Mn-substituted 4H-SiC (P63mc, dopant concentration 7.6×10²⁰ cm⁻³, 1.56% of Si positions), periodic array of neutral dopants, site beside 4 C (quasi-cubic), at the undoped r2SCAN lattice, site symmetry 3m by r2SCAN meta-GGA (remark: not checked against measurements; another form is close in energy, and other methods may prefer it) => mean nearest-neighbor distance of Mn 1.966 Å, shortest nearest-neighbor distance of Mn 1.962 Å, longest nearest-neighbor distance of Mn 1.967 Å, displacement of Mn from the lattice site 0.04 Å, magnetic moment per dopant 3 μB, mean nearest-neighbor distance of the replaced atom in the undoped host 1.885 Å